Simulation summary

orthorhombic thallium lead lanthanum chloride (TlPbLaCl6) [#44] was studied in r2SCAN+rVV10, where its mass density equals 4.87 g/cm3 and its cohesion energy equals 3.94 eV per atom. Within DFT (r2SCAN), C54 titanium disilicide is found to have a mass density of 4.12 g/cm3, a cohesion energy of 5.20 eV per atom and a Fermi-level density of states of 0.352 per eV per atom. Measurements on TiSi2 (Fddd) find a density of 4.13 g/cm³ (pycnometry). orthorhombic HgMoO4 (mercury(II) molybdate) [#31] was studied in DFT (r2SCAN), where its mass density equals 6.31 g/cm3, its decomposition energy (negative if stable) equals 70 meV per atom and its cohesion energy equals 4.42 eV per atom. Within r2SCAN+rVV10, trigonal Zr2CH2 [#164] is found to have a mass density of 6.13 g/cm3, a decomposition energy (negative if stable) of -125 meV per atom, a cohesion energy of 5.79 eV per atom and a Fermi-level density of states of 0.13 per eV per atom. rhombohedral SnGeO3 [#148] was studied in DFT (r2SCAN), where its mass density equals 5.15 g/cm3, its decomposition energy (negative if stable) equals 1 meV per atom and its cohesion energy equals 4.80 eV per atom. tetragonal sodium iron arsenide (NaFe2As2) [#139] was studied in DFT (r2SCAN), where its mass density equals 4.85 g/cm3, its decomposition energy (negative if stable) equals -11 meV per atom, its cohesion energy equals 3.53 eV per atom and its Fermi-level density of states equals 0.15 per eV per atom. hexagonal AlScCO [#186] was studied in DFT (r2SCAN), where its mass density equals 3.57 g/cm3. monoclinic LiSbS2 [#15] was studied in r2SCAN+rVV10, where its mass density equals 3.81 g/cm3, its decomposition energy (negative if stable) equals 10 meV per atom and its cohesion energy equals 3.43 eV per atom. tetragonal Al2SeS4 [#87] was studied in r2SCAN+rVV10, where its mass density equals 2.91 g/cm3, its decomposition energy (negative if stable) equals 90 meV per atom and its cohesion energy equals 4.02 eV per atom. tetragonal sodium indium tin telluride (NaInSnTe4) [#82] was studied in DFT-PBEsol, where its mass density equals 4.81 g/cm3. Within DFT (r2SCAN), hexagonal KIO3 (potassium iodate) [#173] is found to have a mass density of 2.97 g/cm3 and a cohesion energy of 3.03 eV per atom. As measured, KIO3 (triclinic, P1) has a density of 3.89 g/cm³. Within DFT (r2SCAN), monoclinic V2O5 (vanadium pentoxide) [#5] is found to have a mass density of 3.72 g/cm3, a decomposition energy (negative if stable) of 58 meV per atom and a cohesion energy of 5.78 eV per atom. In experiments on V2O5 (orthorhombic, Pmmn), the density is 3.36 g/cm³ and the cohesive energy is 3802 kJ/mol (atomization energy at 0 K).